Calculated properties

## TaRuCoPt (P4mm)
PBE results
enthalpy of formation: -0.16 eV atom⁻¹

## ZrCuPb2 (P4/nmm)
PET-MAD-S 1.6 (machine-learned potential) results
enthalpy of formation: -0.10 eV atom⁻¹

## orthorhombic Sn₂Si₅Ge₇ (Imm2), 48% unlike-species pairs, Imm2 ordering
PBE results
remark: doubtful: it includes the strain energy of another functional's geometry
enthalpy of formation: 0.07 eV atom⁻¹

## orthorhombic InBN₂ (Amm2)
MACE-MPA-0 (machine-learned potential) results
remark: doubtful: it includes the strain energy of another functional's geometry
enthalpy of formation: 0.07 eV atom⁻¹

## spinel CdGa₂O₄
LDA results
remark: doubtful: it includes the strain energy of another functional's geometry
enthalpy of formation: -1.88 eV atom⁻¹
experimental value: formation enthalpy = -1355 kJ/mol (298 K)

## trigonal Re₂S₂SeTe (P3m1)
r2SCAN results
remark: doubtful: it includes the strain energy of another functional's geometry
enthalpy of formation: -0.15 eV atom⁻¹

## SnPb6SeTe6 (R3m)
PBE results
enthalpy of formation: -0.41 eV atom⁻¹

## MnP-type PdGe
PBE results
enthalpy of formation: -0.46 eV atom⁻¹

## monoclinic MgZn₂S₃ (Cc)
PBE results
remark: doubtful: it includes the strain energy of another functional's geometry
enthalpy of formation: -0.99 eV atom⁻¹

## trigonal Zn₄GeSiO₈ (P3m1)
r2SCAN results
enthalpy of formation: -1.91 eV atom⁻¹

## monoclinic Sn₃Ge₂Si (Cm)
PET-MAD-S 1.6 (machine-learned potential) results
enthalpy of formation: 0.09 eV atom⁻¹

## Na3In2Cl5 (C2/m)
PET-OMat-S (machine-learned potential) results
enthalpy of formation: -1.54 eV atom⁻¹

## LaMnF7 (P21)
PBE+U results
enthalpy of formation: -3.42 eV atom⁻¹

## hexagonal W₂TaSnS₈ (P6̄m2)
r²SCAN+rVV10 results
remark: doubtful: it includes the strain energy of another functional's geometry
enthalpy of formation: -0.79 eV atom⁻¹

## orthorhombic Na₂Pd₃Se₄ (Fddd)
r2SCAN results
remark: doubtful: it includes the strain energy of another functional's geometry
enthalpy of formation: -0.67 eV atom⁻¹

## trigonal Mg₂SiO₄ (P3̄m1)
PBEsol results
enthalpy of formation: -2.83 eV atom⁻¹
experimental value: Mg2SiO4 (Pnma): formation enthalpy = -520.53 kcal/mol (298 K)

## monoclinic ordered InP₀.₃₇₅As₀.₆₂₅ (Pm), 50% unlike-species pairs, Pm ordering
LDA results
remark: doubtful: it includes the strain energy of another functional's geometry
enthalpy of formation: -0.20 eV atom⁻¹

## hexagonal Dy₂Ni₆Ge₃ (P6̄2m)
PBE results
enthalpy of formation: -0.51 eV atom⁻¹

## hexagonal Zr₃Si₃N₈ (P6̄)
PET-OMat-S (machine-learned potential) results
enthalpy of formation: -1.14 eV atom⁻¹

## rhombohedral ordered HgSe₀.₂₅Te₀.₇₅ (R3m)
PET-OMAD-S (machine-learned potential) results
enthalpy of formation: -0.14 eV atom⁻¹

## tetragonal ordered Sc₀.₅In₀.₅N (P4/mmm)
RPBE results
enthalpy of formation: -0.57 eV atom⁻¹

## trigonal Cd₆SeS₂Te₃ (P31m)
PBEsol results
enthalpy of formation: -0.46 eV atom⁻¹

## tetragonal PdCo₂Ni (P4/mmm)
PBEsol results
enthalpy of formation: 0.08 eV atom⁻¹

## orthorhombic CuAsTe (Pnma)
r2SCAN results
enthalpy of formation: -0.08 eV atom⁻¹

## cubic SnZr₃Ge₄ (P4̄3m)
PBE+rVV10L results
enthalpy of formation: 0.31 eV atom⁻¹

## monoclinic Sn₂Ge₃SSe₄ (Cm)
SCAN results
remark: doubtful: it includes the strain energy of another functional's geometry
enthalpy of formation: -0.24 eV atom⁻¹

## cubic Pb₂ZrRuO₆ (Fm3̄m)
RPBE results
enthalpy of formation: -1.57 eV atom⁻¹

## monoclinic Co₂VMoO₈ (C2/m)
PBE+U results
enthalpy of formation: -1.70 eV atom⁻¹

## SrCaRh3O8 (R3m)
r2SCAN results
remark: doubtful: it includes the strain energy of another functional's geometry
enthalpy of formation: -1.63 eV atom⁻¹

## trigonal Al₃PSb₂ (P3m1)
PBEsol+D3(BJ) results
remark: doubtful: it includes the strain energy of another functional's geometry
enthalpy of formation: -0.12 eV atom⁻¹

## tetragonal GaNbO₄ (I4̄m2)
PBEsol results
enthalpy of formation: -2.33 eV atom⁻¹

## SnZrO3 (Pm-3m), started as Pm-3m
r2SCAN results
enthalpy of formation: -2.52 eV atom⁻¹